HSE06 on r2SCAN geometries run on amorphous Ga₂O₃, Ga atom (bonded to 4 O; 3.37 Å from the defect) at an O vacancy with one H 2.3 Å away (charge -1; as H on metal; the missing O was bonded to 3 Ga; the metals nearest to the vacant site are Ga at 1.0 Å, Ga at 1.7 Å, Ga at 3.0 Å, Ga at 3.5 Å and Ga at 3.6 Å) (remark: such values missed their lab check; a learned potential made the glass; metals trap two of the electrons; includes a lasting rearrangement of the glass; the sign means little, as η is near 1) finished: C_Q(⁷¹Ga) = -18.5 MHz
HSE06 on r2SCAN geometries run on amorphous GaZnO_x (Ga/Zn = 5/1), Ga atom (bonded to 4 O at 1.83 to 1.86 Å) (the higher in coupling of 2 such), quenched, defect-free, sample ID 6 (remark: such values missed their lab check; a learned potential made the glass) finished: C_Q(⁷¹Ga) = 11.8 MHz